phonons at Γ and the response to a field (r2SCAN+rVV10) gives monoclinic S1 Se2 (#5) (temperature: 600, bands: hse06, carriers: holes, doping: 19) a low-frequency dielectric constant used as input to AMSET of 8.9 and an effective PO phonon energy ħω_PO of 21 meV. phonons at Γ and the response to a field (r2SCAN+rVV10) gives monoclinic Ag2 Ge1 Te4 Zn1 (#7) a low-frequency dielectric constant used as input to AMSET of 12.2 and an effective PO phonon energy ħω_PO of 19 meV.